Computed values

RPBE at r²SCAN's lattice run on β-Si₃N₄, sulfur dopant on a nitrogen site (SN), q = -3, point group C1, approximately Cs finished: average distance between the defect S atom and 2 neighboring Si atoms = 2.254 Å